{"formula": "WTi4C5", "sg": "P-6m2", "xc": "MACE-MPA-0 (machine-learned potential)", "remark": "without LO-TO splitting", "highest optical phonon frequency at Γ [cm⁻¹]": 612}
{"formula": "trigonal PbSn2Si", "sg": "P3m1", "case": "at 4.5 GPa", "xc": "PBEsol", "remark": "without LO-TO splitting", "highest optical phonon frequency at Γ [cm⁻¹]": 439}
{"formula": "beta-zirconium monosilicide", "sg": "Cmcm", "case": "+2.4% uniaxial strain along [010]", "xc": "PBEsol", "remark": "without LO-TO splitting", "highest optical phonon frequency at Γ [cm⁻¹]": 402}
{"formula": "cubic GaCuRhMg", "sg": "F-43m", "xc": "HSE06", "remark": "without LO-TO splitting", "highest optical phonon frequency at Γ [cm⁻¹]": 301}